First-principles data

* dipalladium silicide (P$\bar{6}$2m, no. 189), Si antisite on the Pd site, the 3f Pd site: r2SCAN meta-GGA (remark: the crystal distorts easily, so it may depend on the cell; may depend on the cell's size) Ω$_{rel}$ (supercell size: 180 sites) 4.3 Å3, distance from the point-defect atom to the closest palladium atom 2.54 Å, Si defect-atom offset from the site center, Δr 0.12 Å, Bader charge of the Si defect atom 0.53 e
* the gas-phase addition WO2Cl2 + SiH4 → WH(O)(SiH3O)Cl2: transition-state theory with Eckart tunneling on CCSD(T)//ωB97X-D3(BJ) (remark: not checked against measurements; may be far slower at low pressure; its basis overbinds saddles with such heavy atoms, so the barrier is probably too low) log10 k at 100 °C (high-pressure limit, k in cm³ molecule⁻¹ s⁻¹) -23.5, log10 k at 200 °C (high-pressure limit, k in cm³ molecule⁻¹ s⁻¹) -21.3, log10 k at 300 °C (high-pressure limit, k in cm³ molecule⁻¹ s⁻¹) -19.9, log10 k at 400 °C (high-pressure limit, k in cm³ molecule⁻¹ s⁻¹) -18.9
* amorphous SiO2 with 4.1 OH per nm², reaction O-[C6H15Si]* + MoCl5 → O-MoCl4* + [C6H15Si]Cl at a full inhibitor layer of (tert-butyl)(dimethylamino)dimethylsilane (bound by SiMe2(tBu)(NMe2) + H* → SiC6H15* + C2H7N; 2.1 per nm²), 1.45 nm² cell, gas at 10 Pa: transition-state theory on HSE06-D3(BJ)//r²SCAN+rVV10 (remark: not checked against measurements; a higher saddle may lie on the way; one patch of a glass that a learned potential made; the slab has a lower form; with estimated vibrations) common logarithm of the net per-site reaction rate in s⁻¹ at 250 °C, competition from other reactions ignored -24.9, common logarithm of the net per-site reaction rate in s⁻¹ at 400 °C, competition from other reactions ignored -19.7, common logarithm of the net per-site reaction rate in s⁻¹ at 550 °C, competition from other reactions ignored -16.3
* Li$_2$PtSb (lithium platinum antimonide) (F$\bar{4}$3m, no. 216), r2SCAN structure: LAK + Boltzmann transport with a constant mean free path (remark: the same calculation in r2SCAN missed its lab check) normal Hall coefficient at 295 K (low field, negative for n-type conduction) 2.57 ×10⁻¹⁰ m³/C